| Formula | Case | Theory | Remark | Result |
|---|---|---|---|---|
| a free-standing (111) film of 5 cation layers cut from polar orthorhombic (Pca21) ZrO2 | polar axis c, with 1 × (3 O replaced by 2 N) on each face per 46 Å² cell | r2SCAN+rVV10 | not checked against measurements; it may have no barrier to the lower form; only metastable | cation interlayer relaxation Δd_1,2 vs. bulk (counted from the P+ surface) -0.9 %; cation interlayer relaxation Δd_2,3 vs. bulk (counted from the P+ surface) 2.2 %; cation interlayer relaxation Δd_3,4 vs. bulk (counted from the P+ surface) 2.2 %; cation interlayer relaxation Δd_4,5 vs. bulk (counted from the P+ surface) -2.5 % |
| isolated slab with 6 metal-atom layers built from bulk ferroelectric Pca21 HfO2 in the (010) orientation | c-axis polarization, 1 H2O added to each side of the slab, in-plane cell area 26 Å² | r2SCAN+rVV10 | not checked against measurements | cation interlayer relaxation Δd_1,2 vs. bulk (counted from the surface inward, top and bottom averaged) -1.5 %; cation interlayer relaxation Δd_2,3 vs. bulk (counted from the surface inward, top and bottom averaged) 0.1 %; cation interlayer relaxation Δd_3,4 vs. bulk (counted from the surface inward, top and bottom averaged) -0.5 % |
| antipolar Pbca Hf0.5Zr0.5O2 (010) slab in vacuum (6 cation layers) | indexing basis (a, b, c) = (10.0, 5.2, 5.1) Å, interleaved Hf and Zr planes, ε_∥ = +3% (biaxial), both faces bare | r2SCAN+rVV10 | this method missed its lab check; it may have no barrier to the lower form; only metastable | bulk-referenced out-of-plane strain between cation planes 1 and 2 (labeled from the higher-vacuum-level side) -3.5 %; bulk-referenced out-of-plane strain between cation planes 2 and 3 (labeled from the higher-vacuum-level side) 0.6 %; bulk-referenced out-of-plane strain between cation planes 3 and 4 (labeled from the higher-vacuum-level side) -0.1 %; bulk-referenced out-of-plane strain between cation planes 4 and 5 (labeled from the higher-vacuum-level side) 3.1 %; bulk-referenced out-of-plane strain between cation planes 5 and 6 (labeled from the higher-vacuum-level side) -1.5 % |